Simulation summary

formula; symmetry; theory; result
RbCaCoCl₅; C2/c, #15; r²SCAN+U+rVV10; "hole effective mass at 5° from the a axis 9.5 m_0; effective hole mass parallel to b 11 m_0; mh* (5° from c*) 21 m_0"
CsRbNaCl₃; P2₁/m, #11; r²SCAN+rVV10; "electron effective mass at 7° from c* 0.42 m_0; electron effective mass along the b axis 0.43 m_0; conduction-band effective mass at 7° from the a axis 0.46 m_0"
Ag₂MnPdCl₆; R3, #146; r²SCAN+U; atomic volume 22.0 Å^3/atom
HfCo2Cu; P4/mmm; r2SCAN; "real permittivity ε′ at 633 nm 12; ε″(633 nm) 41"
LaAu₄Al₈Ge; I4/mmm, #139; r2SCAN; "ħω_p (intraband, unscreened) 4.30 eV; lowest of the three principal unscreened plasma energies 3.20 eV; lowest volume plasmon energy Ep 15.13 eV; solar absorptance of an opaque sample 42 %; luminous transmittance T_lum for a 10 nm thin film 30 %; hyperbolic bandwidth 0.00 eV"
Na₄CuO₃; Cc, #9; r²SCAN+U; "shortest Cu–O bond length 1.85 Å; shortest Na–O bond length 2.21 Å"
ZrTe₆Cl₆; Pbcm, #57; HSE06; calculated VBM–CBM gap 1.84 eV
antiperovskite Nd₃PbN; -; r²SCAN+rVV10; "5d orbital population per Nd atom (occupied states) 2.0; EF-referenced center of mass of the occupied Nd 5d partial DOS -2.23 eV; 6s orbital population per Pb atom (occupied states) 1.5; EF-referenced center of mass of the occupied Pb 6s partial DOS -9.06 eV; 6p orbital population per Pb atom (occupied states) 3.0; EF-referenced center of mass of the occupied Pb 6p partial DOS -2.37 eV"
BaInSi; Imma, #74; r2SCAN; "⟨V_Bader⟩(Ba) 28.2 Å3; ⟨V_Bader⟩(In) 32.1 Å3; ⟨V_Bader⟩(Si) 26.6 Å3"
C₂₈H₂₂Ag₂Cl₂O₈; P1̄, #2; r²SCAN+rVV10; incompressibility 16 GPa
KIn₂PuBr₆; R3, #146; r²SCAN+U; atomic volume 39.2 Å^3/atom
RbCdAlF₆; Imma, #74; r2SCAN; atomic volume 14.9 Å^3/atom